| formula | symmetry | system | theory | result |
|---|---|---|---|---|
| InGaS₂Se | Cmc2₁, orthorhombic | -1.5% [010] uniaxial strain | rVV10 | strain energy E_s 0.662 meV atom⁻¹; axial stress under uniaxial loading (tensile positive) -0.595 GPa |
| ilmenite-type ZnTiO3 | R-3 | -1.2% biaxial strain in the (0001) plane | r2SCAN meta-GGA | strain energy E_s 4.015 meV atom⁻¹; average in-plane stress (σ_xx + σ_yy)/2 (tensile > 0) -5.249 GPa |
| LiCdInSe₃ | Cm, monoclinic | biaxially strained by -1.2% in the (001) plane | DFT-LDA | strain energy E_s 1.345 meV atom⁻¹; average in-plane stress (σ_xx + σ_yy)/2 (tensile > 0) -0.668 GPa |
| Ga4NP2As | I-42m | +1.8% shear strain between [110] and [001] | r2SCAN+rVV10 | strain energy E_s 1.517 meV atom⁻¹; shearing stress (τ) 1.504 GPa |